First-principles data

Q: What does HSE give for tetragonal PTa2 (space group I4/mcm, tetragonal)?
A: The theoretical band-gap energy is 0.00 eV.

Q: What does LDA give for orthorhombic AlNi6Ti5 (space group Immm, orthorhombic)?
A: The theoretical band-gap energy is 0.00 eV.

Q: What does r²SCAN give for the (110) surface of elpasolite CrF6NaRb2 (11.9 Å film)?
A: The theoretical band-gap energy is 2.91 eV.

Q: What does HSE give for the (11-20) surface of NiAg2Cu4 (space group R3m) (5.3 Å film)?
A: The theoretical band-gap energy is 0.00 eV.

Task: estimate the r²SCAN+D3(BJ) result for monoclinic Pt3S3Se2Te (space group Cm, monoclinic).
Answer: theoretical band-gap energy 0.00 eV

Task: estimate the DD-RSH-CAM result for monoclinic As3Sb5Se12 (space group Pm, monoclinic).
Answer: theoretical band-gap energy 0.98 eV

In the lab, bulk Ta (Im-3m) shows a band gap of 0 eV (a metal, no gap).
Task: estimate the WC result for the (001) surface of body-centered cubic tantalum (11.5 Å film).
Answer: theoretical band-gap energy 0.00 eV

Q: What does r²SCAN give for tetragonal HfMn2Ta (space group P4/mmm, tetragonal)?
A: The theoretical band-gap energy is 0.00 eV.

Q: What does HSE give for MoW2Mn6Si3 (space group C2/m)?
A: The theoretical band-gap energy is 0.00 eV.

Task: estimate the HSE result for hexagonal Mn5Si (space group P-62m, hexagonal).
Answer: theoretical band-gap energy 0.00 eV

Q: What does r²SCAN give for the (110) surface of cubic CoMnRhSi (space group F-43m, cubic) (8.1 Å film)?
A: The theoretical band-gap energy is 0.00 eV.

Q: What does r²SCAN give for the (110) surface of orthorhombic CdHg2Te3 (space group F222, orthorhombic) (7.5 Å film)?
A: The theoretical band-gap energy is 0.00 eV.